| Crystal | System | Theory | Remark | Lower bound on log10 of the ratio of uptake rates, Pt(111) to SiO2, at 150 °C | Lower bound on log10 of the ratio of uptake rates, Pt(111) to SiO2, at 250 °C | Lower bound on log10 of the ratio of uptake rates, Pt(111) to SiO2, at 350 °C | Upper estimate of log10 of the uptake rate on Pt(111) relative to SiO2 at 150 °C | Upper estimate of log10 of the uptake rate on Pt(111) relative to SiO2 at 250 °C | Upper estimate of log10 of the uptake rate on Pt(111) relative to SiO2 at 350 °C |
|---|---|---|---|---|---|---|---|---|---|
| bare Pt(111) versus amorphous SiO2 with 4.1 OH per nm² | initial uptake of HfCl4 after the inhibitor 3-hexyne (100 Pa; a layer with a one-molecule gap in each cell wherever it stays), precursor at 10 Pa | transition-state theory on optB88-vdW//r²SCAN+rVV10 (no better than guessing on published processes) | r2SCAN+rVV10 missed its lab check on sticking probabilities; first steps on ideal surfaces, not a film's selectivity; one patch of a glass that a learned potential made; the limits are for a further step that takes 1 s or no time; the slab has a lower form; this approach missed its lab check on selectivity; uptake on Pt(111) may be too low | -7.4 | -9.1 | -10.2 | 0.0 | 0.0 | 0.0 |